amorphous In-Zn oxide (In:Zn = 1:2), H atom (of a hydroxyl; nearest O at 1.005 and 1.61 Å; its O has In at 2.15 Å (which has 6 O), In at 2.16 Å (5 O)) at interstitial H (charge +1; as a hydroxyl; nearest metals Zn at 2.2 Å, In at 2.5 Å, In at 2.7 Å, Zn at 2.8 Å and Zn at 2.9 Å)
functional: r²SCAN
remark: such values missed their lab check, which had only other elements; a learned potential made the glass
C_Q (e²qQ/h) of ²H: 0.178 MHz
η (EFG): 0.15